Computed values

compound  space group  system  method  result
MnP-type PtGe  Pnma  -  DFT-PBE  D(E) averaged from about 0.2 eV below to about 0.2 eV above E_F 0.242 states/eV per atom
CuCo(11-20) surface  No. 187  4.9 Å thick film  DFT-PBEsol  D(E) averaged from about 0.2 eV below to about 0.2 eV above E_F 1.165 states/eV per atom; spin polarisation near the Fermi level -63.03 %; largest local magnetic moment (spin contribution) 1.819 μ_B